Simulation summary

At the PBE level, AgB₄Rh₃ (Pmm2) shows a d_max from Ag to its first coordination shell of 2.382 Å.

According to PBE, Ag₂AsClTl₂ (Pmn2₁) (uniaxial strain ε = -2% along [001]) has a d_max from Ag to its first coordination shell of 2.710 Å and an average Poisson strain of 0.906 %.

According to PBEsol, CoAu2AgSn4 (P2/m) (-1% uniaxial strain along [010]) has a d_max from Ag to its first coordination shell of 2.824 Å and an average Poisson strain of 0.390 %.

At the r2SCAN level, Ag₄Bi (Ccce) shows a d_max from Ag to its first coordination shell of 2.964 Å.